compound	space group	theory	formation energy from the elements [eV per atom]
hexagonal FrNbTe3	#186	r²SCAN+rVV10	-0.7